Calculated properties

DFT (r2SCAN) run on Hf3C2O [C2/m], (100) surface, 9.7 Å film finished: WF = 2.85 eV
DFT (r2SCAN) run on CaCoSi [P4/nmm], (100) surface, 13.5 Å film finished: WF = 3.42 eV